Simulation summary

Mg5PdZn2 [Fmmm]
functional: DFT (PBEsol)
remark: doubtful: the k-mesh, or the interpolation on it, may be too coarse
unit cell dimension a: 9.735 Å
unit cell dimension b: 9.809 Å
c: 12.38 Å

Cu4NiSi2S7 [P1], Cd substituting for Cu (site 2 of 2), 1 in 8
functional: DFT (PBEsol)
unit cell dimension a: 5.250 Å
unit cell dimension b: 6.306 Å
c: 8.147 Å
average nearest-neighbor distance at the 4-coordinate dopant site: 2.489 Å
relative change in volume per atom: 2.783 %